{"compound": "HfZr3O", "space_group": "R-3m", "system": "N substituting for O, 1 in 7", "method": "DFT-HSE06", "substitutional energy [eV]": 1.76}
{"compound": "(010) intermetallic V2Ru2Ga surface", "space_group": "Cmcm", "system": "slab thickness = 10.6 Å", "method": "DFT-r2SCAN", "surface energy σ [J/m^2]": 3.31}